First-principles data

LDA predicts that Na$_{2}$TaNbO$_{6}$ [R$\bar{3}$, no. 148] (-1% uniaxial strain along [0001]) has a total energy per atom referenced to zero strain of 0.767 meV per atom and a uniaxial tensile stress (negative in compression) of -2.165 GPa. vdW-DF gives ScAlGa$_{2}$N$_{4}$ [R3m, no. 160] (+1.6% biaxial strain in the (0001) plane) a total energy per atom referenced to zero strain of 7.736 meV per atom and a direction-averaged in-plane stress σ$_{ip}$ (positive for tension) of 7.269 GPa. Tersoff (force field) predicts that 3C-SiC (+4.5% biaxial strain in the (001) plane, other dimensions held) has a total energy per atom referenced to zero strain of 62.91 meV per atom and a direction-averaged in-plane stress σ$_{ip}$ (positive for tension) of 19.72 GPa. MACE-MPA-0 (machine-learned potential) gives Fe$_{2}$BSb [P2$_{1}$, no. 4] (+0.75% biaxial strain in the (001) plane) a total energy per atom referenced to zero strain of 0.751 meV per atom and a direction-averaged in-plane stress σ$_{ip}$ (positive for tension) of 1.145 GPa.